Simulation summary

When AuNi3 in Pmmm, orthorhombic is calculated with revTPSS (remark: doubtful: it includes the strain energy of another functional's geometry), the enthalpy of formation is 0.10 eV/atom.
When HfSn3Se8 in I-42m, tetragonal is calculated with PBEsol, the enthalpy of formation is -0.42 eV/atom.
We ran PET-OMat-S (machine-learned potential) on Ba2CuSe3 in P-6, hexagonal and found that its enthalpy of formation is -1.07 eV/atom.
We ran PBE+D2 on NbSbCl in R3m, rhombohedral (remark: doubtful: it includes the strain energy of another functional's geometry) and found that its enthalpy of formation is -0.47 eV/atom.
We ran SCAN on Pt4S3Se5 in P3m1, trigonal (P3m1 configuration, 38% heteroatomic pairs) (remark: doubtful: it includes the strain energy of another functional's geometry) and found that its enthalpy of formation is -0.51 eV/atom.
We ran PET-OMat-S (machine-learned potential) on WMoN2 in Pmm2, orthorhombic and found that its enthalpy of formation is -0.31 eV/atom.
When Eu3La3Ga2O10 in Fmm2, orthorhombic is calculated with PBEsol, the enthalpy of formation is -2.74 eV/atom.
We ran LDA on In2SeS in P-6m2, hexagonal and found that its enthalpy of formation is -0.54 eV/atom.
We ran PBE on Pb2NbSnO6 in P4/mmm, tetragonal (remark: doubtful: it includes the strain energy of another functional's geometry) and found that its enthalpy of formation is -1.65 eV/atom.
We ran r2SCAN on B3P2As in Cmc21, orthorhombic and found that its enthalpy of formation is -0.34 eV/atom.
When PdNi3GeSi3 in Pm is calculated with LDA (remark: doubtful: it includes the strain energy of another functional's geometry), the enthalpy of formation is -0.52 eV/atom.
We ran PBE on TbCoNiP3 in I4/mmm, tetragonal and found that its enthalpy of formation is -0.83 eV/atom.
We ran SevenNet-0 (machine-learned potential) on GaB2As2P in Amm2, orthorhombic (remark: doubtful: it includes the strain energy of another functional's geometry) and found that its enthalpy of formation is 0.28 eV/atom.
We ran MACE-MPA-0 (machine-learned potential) on ZrTi3Si4 in Cmc21, orthorhombic and found that its enthalpy of formation is -0.78 eV/atom.
When Sn3Ge3N8 in R3, rhombohedral is calculated with PBEsol, the enthalpy of formation is 0.10 eV/atom.
When TiMo in R-3m, rhombohedral is calculated with PBEsol, the enthalpy of formation is 0.18 eV/atom.
As measured, Na2SiO3 (Cmc21) has a formation enthalpy of -1554.9 kJ/mol (298 K). We ran revPBE on Na2SiO3 in Cmc21, orthorhombic (remark: doubtful: it includes the strain energy of another functional's geometry) and found that its enthalpy of formation is -2.21 eV/atom.
We ran r2SCAN on Cs2InAlH6 in Fm-3m, cubic (remark: doubtful: it includes the strain energy of another functional's geometry) and found that its enthalpy of formation is -0.16 eV/atom.
We ran PET-OMat-S (machine-learned potential) on Ga3Al2InN6 in P31m, trigonal and found that its enthalpy of formation is -0.73 eV/atom.
When Ba3RhVO7 in I4mm, tetragonal is calculated with PBEsol, the enthalpy of formation is -2.36 eV/atom.
We ran PBEsol on ScInSi2O7 in C2/c, monoclinic and found that its enthalpy of formation is -2.74 eV/atom.
We ran PET-OMAD-S+D3(BJ) (machine-learned potential) on KSnSb in P63mc, hexagonal and found that its enthalpy of formation is -0.35 eV/atom.
We ran AM05 on NaAlTe2 in Amm2, orthorhombic (remark: doubtful: it includes the strain energy of another functional's geometry) and found that its enthalpy of formation is -0.44 eV/atom.
When KCdSb in P4/nmm, tetragonal is calculated with vdW-DF-cx, the enthalpy of formation is -0.44 eV/atom.
In the lab, BiF3 (Fm-3m) shows a formation enthalpy of -910.4 kJ/mol (cubic, 298 K). We ran WC on BiF3 in Fm-3m, cubic and found that its enthalpy of formation is -2.33 eV/atom.
When Sn2CGe in P63mc, hexagonal is calculated with PBE, the enthalpy of formation is 0.65 eV/atom.
In the lab, CuS (hexagonal, P63/mmc) shows a formation enthalpy of -53 kJ/mol. We ran r²SCAN+D3(BJ) on CuS in Fm-3m, cubic and found that its enthalpy of formation is -0.24 eV/atom.
We ran r2SCAN on PdPt3Se3Te in Pm, monoclinic and found that its enthalpy of formation is -0.34 eV/atom.
We ran PBEsol on InSr2VO6 in P4/mmm, tetragonal and found that its enthalpy of formation is -2.53 eV/atom.
When CsBr (Pm-3m) is measured, the formation enthalpy is -395 kJ/mol, or -2.05 eV/atom (298 K). We ran SCAN on B2 CsBr (remark: doubtful: it includes the strain energy of another functional's geometry) and found that its enthalpy of formation is -2.11 eV/atom.
When Ta2O5 (phase not stated) is measured, the formation enthalpy is -488.8 kcal/mol (298 K, combustion calorimetry). We ran PBE on Ta2O5 in I4/mmm (remark: doubtful: it includes the strain energy of another functional's geometry) and found that its enthalpy of formation is -2.68 eV/atom.
We ran PBEsol on RbBaI3 in Pnma, orthorhombic and found that its enthalpy of formation is -1.88 eV/atom.